Calculated properties

According to SevenNet-0 (machine-learned potential), La2AgCu in Pmn21 (remark: doubtful: it relaxed to a cell whose proportions differ from the given one's by over 8%; without LO-TO splitting) has an ω_max(Γ) of 114 cm-1.
At the DFT-PBEsol level, intermetallic NiSn₆Bi in C2/m, No. 12 (remark: without LO-TO splitting) shows an ω_max(Γ) of 246 cm-1.
According to SevenNet-0 (machine-learned potential), copper antimonide (Cu₅Sb) in C2/m, No. 12 (remark: without LO-TO splitting) has an ω_max(Γ) of 204 cm-1.
At the DFT-PBEsol level, La₂AsSe in P4/mmm, No. 123 (remark: without LO-TO splitting) shows an ω_max(Γ) of 180 cm-1.
At the PET-MAD-S 1.6+D3(BJ) (machine-learned potential) level, intermetallic ThIrBi in F4̄3m, No. 216 (remark: without LO-TO splitting) shows an ω_max(Γ) of 122 cm-1.
According to DFT-PBEsol, intermetallic WRu₆Al₅ in Cmmm, No. 65 (remark: without LO-TO splitting) has an ω_max(Γ) of 352 cm-1.
According to PET-MAD-S 1.6 (machine-learned potential), Sc₄CSn₂ in I4/mmm, No. 139 (remark: without LO-TO splitting) has an ω_max(Γ) of 514 cm-1.
According to PET-OMAD-S (machine-learned potential), MoRh3Zn2 in P4/mmm (remark: without LO-TO splitting) has an ω_max(Γ) of 240 cm-1.
At the PET-OMAD-S (machine-learned potential) level, palladium copper arsenide (Pd₇CuAs₂) in I4/mmm, No. 139 (remark: without LO-TO splitting) shows an ω_max(Γ) of 242 cm-1.
At the DFT-PBEsol level, intermetallic Ta₆Ru₇ in R3̄m, No. 166 (remark: without LO-TO splitting) shows an ω_max(Γ) of 298 cm-1.
According to MACE-MPA-0 (machine-learned potential), PdIn2 in I4/mcm (remark: without LO-TO splitting) has an ω_max(Γ) of 179 cm-1.
At the DFT-PBEsol level, Sc₅GeSe₅ in C2/m, No. 12 (remark: without LO-TO splitting) shows an ω_max(Γ) of 264 cm-1.